{"formula": "SrPdGa", "sg": "P63/mmc, no. 194", "xc": "r2SCAN meta-GGA", "λ_dip (reflectance) [nm]": 400, "R_min at the reflectivity dip [%]": 34}